CdZnSSe (space group P3m1), -0.8% uniaxial strain along [0001]
functional: DFT-LDA
remark: without LO-TO splitting
highest optical phonon frequency at Γ: 287 1/cm

hexagonal close-packed ruthenium metal, -1.2% biaxial strain parallel to (11-20)
functional: GGA-PBEsol
remark: without LO-TO splitting
highest optical phonon frequency at Γ: 291 1/cm

GdSeS (space group P4/nmm)
functional: MACE-MPA-0 (machine-learned potential)
remark: without LO-TO splitting
highest optical phonon frequency at Γ: 230 1/cm

rutile (titania), biaxially strained by +1% in the (001) plane, cell otherwise fixed
functional: Buckingham (force field)
remark: without LO-TO splitting
highest optical phonon frequency at Γ: 834 1/cm
measured: unstrained TiO2 (rutile, P42/mnm): highest zone-centre phonon 826 cm⁻¹ (B2g, highest Raman-active mode)